Calculated properties

transition-state theory on rev-vdW-DF2//r²SCAN+rVV10 (no better than guessing on published processes) predicts that the initial uptake of ZrCl4 after the inhibitor butanethiol (100 Pa; a full layer wherever it stays) on uncovered TiN(100) vs. amorphous Si$_3$N$_4$ functionalized with NH$_2$ at 4.3/nm² and NH at 4.3/nm² (precursor at 10 Pa) (remark: this method missed its lab check on sticking probabilities; first steps on ideal surfaces, not a film's selectivity; one patch of a glass that a learned potential made; the limits are for a further step that takes 1 s or no time; the slab has a lower form; this approach missed its lab check on selectivity; uptake on Si3N4 may be too high; uptake on TiN(100) is rough) has a lower bound of log10 of the TiN(100)-to-Si$_3$N$_4$ uptake-rate ratio at 150 °C of -39.1, a lower bound of log10 of the TiN(100)-to-Si$_3$N$_4$ uptake-rate ratio at 250 °C of -32.4, a lower bound of log10 of the TiN(100)-to-Si$_3$N$_4$ uptake-rate ratio at 350 °C of -27.8, an upper limit of log10 of the uptake rate on TiN(100) over that on Si$_3$N$_4$ at 150 °C of -37.0, an upper limit of log10 of the uptake rate on TiN(100) over that on Si$_3$N$_4$ at 250 °C of -30.7 and an upper limit of log10 of the uptake rate on TiN(100) over that on Si$_3$N$_4$ at 350 °C of -26.4.